Simulation summary

a-Ga-Zn-O (cation ratio Ga:Zn = 1:2), O atom (neighbours Zn at 1.93 Å (which has 4 O), Zn at 2.02 Å (4 O), Zn at 2.04 Å (4 O), Ga at 2.11 Å (5 O)), defect-free, quenched sample 7, rearranged to a lower-energy structure, broadened by 1 eV, energy axis aligned to the experimental ZnO peak
functional: LAK with a full core hole on r2SCAN geometries
remark: such values missed their lab check; a learned potential made the glass
onset of the O K-edge absorption (where the cross-section reaches 0.25 Mb): 531.52 eV
centroid of the O K-edge absorption (over 528 to 548 eV): 538.66 eV
peak energy of the O K-edge absorption (1st of 4 peaks): 533.2 eV
peak energy of the O K-edge absorption (2nd of 4 peaks): 536.7 eV
peak energy of the O K-edge absorption (3rd of 4 peaks): 539.6 eV
peak energy of the O K-edge absorption (4th of 4 peaks): 542.1 eV

single In atom adsorbed at an A-type, square-microfaceted step of Ag(111)
functional: transition-state theory on r2SCAN+rVV10
remark: this method missed its lab check on barriers; the prefactor is assumed, and may be tenfold off
rate per path of descending the step by exchange (25 °C): 4.5e+08 s⁻¹
rate per path of descending the step by exchange (100 °C): 2.1e+09 s⁻¹
rate per path of descending the step by exchange (250 °C): 1.2e+10 s⁻¹
rate per path of descending the step by exchange (400 °C): 3.1e+10 s⁻¹

Ni/ML-WS2 (single adatom) at 3% biaxial tension
functional: GGA-PBEsol
remark: the same calculation in r2SCAN+rVV10 missed its lab check on barriers
hopping diffusion barrier in the easiest direction: 0.879 eV

bare Ta(110), surface Ta atom (bonded to 10 Ta, and to Cl of the adsorbate; level with the adsorbate-free surface's top heavy atom; one of 3 alike) beside intact adsorbed SiMe3Cl, coverage 0.81 per nm²
functional: r2SCAN ΔSCF on r2SCAN+rVV10 geometries
remark: its lab check passed, but had no case like this; at best metastable, as a reacted form is lower
core-level Ta 4f7/2 binding energy (from the Fermi level, calibrated to one measured line): 22.04 eV
core-level Ta 4f7/2 binding-energy shift (relative to the substrate's own line): 0.47 eV
initial-state part of the Ta 4f7/2 shift (relative to the substrate's own line): 0.61 eV
final-state (screening) part of the Ta 4f7/2 shift (relative to the substrate's own line): -0.14 eV

initially bare CoSi2(111), ending in a Si-Co-Si trilayer, after adsorbing 0.9 O per nm², 1.10 nm² cell
functional: r2SCAN+rVV10
remark: from a provisional projection
mean ICOHP of the intact back bonds to Si before the modification (surface Co bonded to 1 O of the added atoms): -2.06 eV
mean ICOHP of the intact back bonds to Si after the modification (surface Co bonded to 1 O of the added atoms): -1.70 eV

the reaction Ru(dmpd)2* → Ru(dmpd)* + dmpd* on Ru(0001) precovered with 1.3 dmpd per nm², 1.59 nm² cell, dmpd: 2,4-dimethylpentadienyl
functional: harmonic transition-state theory on r2SCAN+rVV10//rev-vdW-DF2
remark: the same calculation in rev-vdW-DF2 missed its lab check on clean surfaces' barriers; any barrier to entering the layer is left out; the saddle is mainly another motion than the bond's breaking; may be too fast, as any rise to the separated fragments isn't counted
log10 of the reaction probability per collision from the gas (300 °C, if the layer doesn't block it): -1.8

O vacancy near the interface of a-SiO2 on ML MoS2, 4.5 Å into the amorphous SiO2 from interface 1, total charge +1, reaction: Si-H-Si → Si-Si + H on a nearby anion
functional: HISS + transition-state theory with a kT/h prefactor
remark: one path at one site in one model; not checked against measurements
log10 of the zero-point-corrected forward rate per second (at 125 °C): -14.7
log10 of the zero-point-corrected forward rate per second (at 400 °C): -3.2

Co in place of Al at the Σ = 7 (321) symmetric tilt grain boundary (tilt axis [-111]) in CsCl-type RuAl, one solute per 1.00 nm² of boundary area
functional: GGA-PBEsol
remark: not checked against measurements
Rice-Wang change in the work of separation per solute atom (negative if embrittling) (solute left where the cleavage finds it): 0.51 eV

first transition state in the aqueous oxidation of the Si-H bond of Si(OSiH3)(SiH3)2-H (a cluster model of silicon's native oxide) by H2O2 with HCl, 3 further explicit waters, etchant at 1 mol/L, its parts already together, multistep oxidation; at this point: Si-O forms and 2 H transfers
functional: ωB97M-V/SMD//B3LYP-D4
Si-H Wiberg bond order (bond to the leaving group): 0.87
intrinsic atomic orbital charge on the central Si: 0.71 e
intrinsic atomic orbital charge on the leaving H: -0.18 e
Si-O Wiberg bond order (forming bond): 0.37

ZrSiO4 in I41/amd, F(O)–P(Si) pair, charge +1, spin 1/2, about Cs symmetry, nucleus: P with 3 O at 1.54 Å, part of the defect and with the most spin
functional: r2SCAN on HSE06 geometries
remark: this charge is never the stable one
net spin on the atom (in its Voronoi cell): 0.494 electrons

TiSi in Pnma, C(i)–V(Ti) pair, in a hole beside the vacant site
functional: RPBE + defect scattering theory
remark: not checked against measurements; only the initial slope, as a whole at.% may add far less
residual resistivity in the dilute limit (averaged over directions): 101 μΩ cm per at.%

N on O's site with added H near the interface of amorphous SiO2 on amorphous InGaZnO4, 1.1 Å into the amorphous InGaZnO4 from interface 2
functional: HSE
remark: one site in one model; the passivant doesn't stay bonded at the defect; its depth differs with its charge
net spin moment (charge state +5): 1 μB
largest Hirshfeld spin of one atom, on N (charge state +5): 0.46 μB

the reaction TaBr5* → TaBr4* + Br* on Al-terminated Al3Ta(110) precovered with 17.2 H per nm², 1.4 nm² cell
functional: r2SCAN+rVV10//rev-vdW-DF2
remark: the same calculation in rev-vdW-DF2 missed its lab check on clean surfaces' barriers; the saddle has no imaginary mode on a rigid slab; the surface itself rearranges; the layer rearranges into a higher form than its reference, and a lower one may exist; the search may have missed a lower arrangement of the layer; may include a further rebuilding of the surface; any barrier to entering the layer is left out; the saddle is mainly another motion than the bond's breaking
energy of the transition state relative to the gas-phase reactant: -1.33 eV

MgZnSe2 in P-4m2, point defect Sb(Zn), alloy with ordered site occupancies
functional: DD-RSH-CAM
distance from the Sb atom to its nearest neighbour, Se (charge +3): 2.50 Å
displacement of the Sb atom from the lattice site (charge +3): 0.01 Å
distance from the Sb atom to its nearest neighbour, Se (charge +2): 2.63 Å
displacement of the Sb atom from the lattice site (charge +2): 0.01 Å
distance from the Sb atom to its nearest neighbour, Se (charge +1): 2.73 Å
displacement of the Sb atom from the lattice site (charge +1): 0.02 Å

rutile cell of 16 TiO2 formula units in which 2 In and 1 Mo occupy Ti sites, energetically preferred among sampled configurations, mechanically free, P1 structure
functional: GGA-PBEsol
remark: not checked against measurements; the rutile cell can't hold a distortion that may lower it
calculated band gap: 1.79 eV

luzonite Ga3AlAs4, point defect Zn(i), alloy with ordered site occupancies
functional: HSE
remark: a lower state may be missing; the guest may have taken a host atom's site; this method missed its lab check
transition level above valence band (+2/0): 0.84 eV
transition level below conduction band (+2/0): 0.83 eV